Calculated properties

Ta2N (space group P-3m1), randomly placed Cl atoms on N sites, 6.1 per 100 lattice sites, or 18% of the N sites, atoms at rest, averaged over directions / r²SCAN + Kubo-Greenwood on PBEsol geometries (remark: not checked against measurements; many defects may have changed form on relaxing; not fully relaxed) / residual resistivity ρ$_0$ 106 uOhm cm / ratio of residual resistivity ρ$_0$ to defect content 17 μΩ cm per % of sites
HCO(ads) → CH(ads) + O(ads) on CoSi(100) with mixed Co/Si termination / optB88-vdW//rev-vdW-DF2 (remark: not checked against measurements) / ΔE of reaction with adsorbates at infinite separation -0.47 eV
diffusion of the Si vacancy along the coincidence interface of Si-terminated NiSi2(111) with Si-terminated 3C-SiC(111), surface cell ratio 9:13, misorientation 13.9°, ε1 = 2.9% and ε2 = 2.9% in SiC / RPBE (remark: the same calculation in r2SCAN missed its lab check; an idealized interface) / E$_{seg}$ relative to the same defect in bulk NiSi$_2$ (negative = bound) 0.06 eV
amorphous InGaZnO_x (In/Ga/Zn molar ratio 2/1/1), Ga atom (bonded to 4 O; 3.08 Å from the defect) at interstitial H (charge +1; as a hydroxyl; nearest metals In at 2.6 Å, In at 2.8 Å, In at 2.8 Å, In at 3.0 Å and Ga at 3.1 Å) / DFT-r2SCAN (remark: not checked against measurements; a learned potential made the glass; without the cell's charged background, about 0.2 eV higher per unit of positive charge; with the core hole its sign may differ) / initial-state Ga 1s core-level shift (CLS) from the mean Ga binding energy in the defect-free film -0.08 eV / Ga 1s BE shift (initial state only, same atom, defective minus pristine) 0.07 eV
atomic N adsorbed on amorphous Al2O3 with 7.2 F per nm², 0.90 adsorbates per nm² / RPBE-D3//r²SCAN+rVV10 (remark: not checked against measurements; one small patch, and a learned potential made the glass; the surface is metastable, as it has a lower form; a bond of the surface opens) / electronic adsorption energy ΔE$_{ads}$, exothermic negative -2.11 eV / adsorption energy using one-half the total energy of free N$_2$ as the zero 2.95 eV
SiOCH model surface of methylated a-SiO$_2$ (2.8 Si-CH$_3$/nm², 1.4 OH/nm²), (2,4-dimethylpentadienyl)(ethylcyclopentadienyl)ruthenium adsorbed on a full inhibitor layer of bis(dimethylamino)dimethylsilane (bound by SiMe2(NMe2)2 + H* → SiC4H12N* + C2H7N; 0.7 per nm²), in-plane cell area 1.45 nm² / r²SCAN+rVV10 (remark: not checked against measurements; one patch of a glass that a learned potential made; the slab may have a lower form) / molecular adsorption energy, E(surface + molecule) − E(surface) − E(molecule) -0.74 eV
undercoordinated Ge atom (three bonds to Si, one dangling bond) near the boundary between SiO$_2$ and the (001) surface of relaxed Si$_{0.75}$Ge$_{0.25}$, 0.5 Å into the Si0.75Ge0.25 from interface 2, total charge 0, reaction: Ge• + H2 → Ge-H + H / RPBE (remark: one path at one site in one model; the end was held apart, and is no minimum; the same calculation in HSE06 missed its lab check) / energy of the final state with respect to the neutral dangling bond plus free H$_2$ 1.74 eV
isolated neutral Ni–Zn diatomic system, lowest-energy state found, separate α and β spatial orbitals / scalar-relativistic CCSD(T) (remark: unlike r2SCAN's) / difference between the numbers of majority- and minority-spin electrons at 0.8 Å 4
N/Ge(100), coverage 3.1 N nm⁻², adsorbed on the clean p(2×2) buckled-dimer reconstruction, reaction NH3(g) → N(surface) + 3/2 H2(g), 1.28 nm² slab cell / HSE06//r²SCAN+rVV10 (remark: r2SCAN+rVV10 missed its lab check on metals; a rebuilt layer, which a real surface needn't reach) / ΔE$_r$ averaged over coverage from 0 to this value 1.44 eV
Y3Ni4B4C3 (space group I4/mmm), r2SCAN structure / r²SCAN+SOC + Boltzmann transport with a constant mean free path (remark: the same calculation in r2SCAN missed its lab check) / apparent Hall density at T = 295 K based on the magnitude of the average R$_H$ 0.963 ×10²² cm⁻³ / Hall mobility per nm of mean free path at 295 K 3.14 cm²/Vs
fully passivated Si(100)-2×1 with one OH on each dimer atom along one side of the row and one H on each along the other, band of the N-C stretch of CH2 bonded to C and N (mixed with the N-C stretch of CH3 bonded to N; skeletal bend at Hf bonded to three N and O; one mode per cell) at the reacting site after the step O-H* + Hf(NEtMe)4 → O-Hf(NEtMe)3* + HNEtMe, 1.2 nm² per periodic cell / r²SCAN+rVV10 (remark: not checked against measurements; this method's intensities are noisy on Si and Ge, and weak ones by twofold or more; the product may have lower forms) / absolute IR intensity A per cell (E-field perpendicular to the surface) 11 km/mol
gas-phase reaction ZnH(CF3) → Zn + CHF3 / transition-state theory on CCSD(T)//PBE0-D3(BJ) (remark: not checked against measurements) / decadic logarithm of k∞ in s⁻¹ at a temperature of 200 °C -20.4 / decadic logarithm of k∞ in s⁻¹ at a temperature of 300 °C -14.3 / decadic logarithm of k∞ in s⁻¹ at a temperature of 400 °C -10.0
amorphous-state AlOF, reaction AlI* + 2 F* → Al vacancy + AlF2I(g) at a top Al atom (originally bonded to 4 F and 2 O), surface: rebuilt, cell area: 1.39 nm² / RPBE//r²SCAN+rVV10 (remark: not checked against measurements; one site of one small amorphous model) / desorption energy (E$_{des}$) of the etch product 2.67 eV
the reaction CH3CH2C* → CH3CHC* + H* on Ru(10-11) / r²SCAN+rVV10//rev-vdW-DF2 (remark: the same calculation in rev-vdW-DF2 missed its lab check) / forward barrier E$_a$,fwd, referenced to the adsorbed reactant 0.52 eV
S-covered RuAl(110) at a coverage of 4.0 S atoms/nm², starting from the clean surface, 1.00 nm² slab cell / r²SCAN+rVV10 (remark: from a provisional projection; r2SCAN+rVV10's magnetism here may be an artefact) / initial-state average ICOHP of the back bonds to Ru left unbroken, for surface Al that gains 2 added S neighbours -1.89 eV / post-modification mean ICOHP of surviving back bonds to Ru at surface Al bonded to 2 added S -1.46 eV
dissociation of gaseous MoO$_2$Cl(NH$_2$) into MoO$_2$Cl and NH$_2$ / B2GP-PLYP-D3(BJ)//ωB97X-D3(BJ) (remark: not checked against measurements) / 0 K bond dissociation energy 4.03 eV
orthorhombic Ca$_2$HfO$_4$ (space group No. 61) / DD-PBE0 on r²SCAN+rVV10 geometries / calculated E$_g$ 6.8 eV
cubic Ta (space group No. 229), silver at an interstitial site / DFT-r2SCAN (remark: not checked against measurements) / heat of solution of Ag from bulk silver 5.24 eV
clean (001) face of HfO$_2$ in the monoclinic phase, surface Hf atom (bonded to 4 O, and to F of the adsorbate; 0.8 Å below the adsorbate-free surface's top heavy atom) beside reacted HF (split into F (on Hf) and H (on O)), adsorbate coverage of 0.95 per nm² / r²SCAN+rVV10 (remark: the surface is metastable, as it has a lower form; other products may be lower) / d$_{min}$(Hf–O) 1.92 Å / largest bonded Hf–O distance 2.21 Å / Hf–F(ads) bond length 1.95 Å
w-AlN, complex of a silicon substitutional on aluminum and a silicon substitutional on aluminum, minimum-energy configuration at every charge state / DFT-r2SCAN (remark: the pair may not be bound; not checked against measurements) / lowest principal value of the defect elastic dipole, q = +2, Fermi energy at the valence-band maximum (expansion positive) -15.0 eV / middle of the three eigenvalues of the elastic dipole P, charge state q = +2, Fermi level pinned at the VBM, P > 0 for expansion -14.8 eV / P$_{max}$(q = +2, E$_F$ = E$_{VBM}$), largest eigenvalue of the elastic dipole tensor (positive = expansion) 4.5 eV
cubic NTi (space group No. 225), manganese substitutional on nitrogen, chemical-potential range limited by precipitation of the pure elements or by vacancies forming spontaneously, without other compounds as competing phases / DFT-r2SCAN (remark: not checked against measurements) / dissolution energy of Mn from bulk Mn (Ti-rich) 5.19 eV / dissolution energy of Mn from bulk Mn (N-rich) 7.41 eV
polar orthorhombic (Pca21) HfO2 with Sn on 3.12% of the cation sites, stress-free, one quasi-random Hf31SnO64 cell, uniform polarization reversal with oxygen crossing the cation planes, through Pbcm / r²SCAN+rVV10 / mean anion displacement between the two polarization states, relative to the cations 0.693 Å / effective anion charge averaged over the switching path -2.05 e
Gd-substituted polar orthorhombic Hf$_{0.5}$Zr$_{0.5}$O$_2$ with Gd on 6.25% of cation sites and 1.56% of the O sites vacant to compensate it, fully relaxed, single Hf$_{15}$Zr$_{15}$Gd$_2$O$_{63}$ SQS / DFT-HSE06 (remark: not checked against measurements) / a lattice parameter 5.275 Å / b 5.065 Å / c-axis lattice constant 5.105 Å
gaseous Ru(C2H4)(CO)2⁺, doublet, cation of: dicarbonyl(ethylene)ruthenium / ωB97X-D3(BJ) / ZPE 1.934 eV